| Compound | Space group | System | Functional | Remark | Result |
|---|---|---|---|---|---|
| MgSe2Zn | R3m | (11-20)-oriented surface, 8.3 Å film | r²SCAN | - | surface energy γ 0.46 J/m^2 |
| AgKTe | P4/nmm | (100)-oriented surface, 9.4 Å film | r²SCAN+D4 | - | VBM depth below vacuum 3.65 eV |
| CdZnTe2 | R3m | neutral Cd vacancy, 28-atom cell | r²SCAN | - | average outward displacement of the defect's nearest neighbors -0.276 Å; largest atomic shift in the host crystal 0.325 Å |
| Al2GaInN4 | Cm | Ge_{Al} (site 2 of 4), 1 in 8 | LDA | doubtful: it includes the strain energy of another functional's geometry | ΔE_sub 3.89 eV |